Simulation summary

At the MACE-MPA-0 (machine-learned potential) level, Zn2AlNO2 [Cmc2_1, No. 36] shows an incompressibility of 138 GPa.

At the r2SCAN+SOC level, the (001) surface of Ti4CSb2 [I4/mmm] (7.0 Å film) shows a density of states within about 0.2 eV of the Fermi energy of 0.956 states/eV per atom.

At the DFT-PBEsol level, the neutral V_{Ag} defect (site 3 of 4) in Au4Ag7Sb [C2/m, No. 12] (supercell size: 36 atoms) shows a density of states within about 0.4 eV of the Fermi energy of 0.270 states/eV per atom.

According to DFT (r2SCAN), Nb substituting for Al in PdAl [P213] (1 in 16) (remark: doubtful) has a substitutional energy of 1.82 eV.